Formula & Space group & System & Theory & Remark & Core-level Li 1s binding-energy shift (relative to interstitial Li at charge +1) [eV] & Initial-state part of the Li 1s shift (relative to interstitial Li at charge +1) [eV] & Final-state (screening) part of the Li 1s shift (relative to interstitial Li at charge +1) [eV] \\
\hline
α-quartz SiO2 & P3221 & Mg on Si's site next to interstitial Li, charge -1, atom: Li with 4 O at 1.86 to 2.06 Å, part of the defect & r2SCAN ΔSCF & such values missed their lab check, which had only other elements & -3.03 & -2.95 & -0.08 \\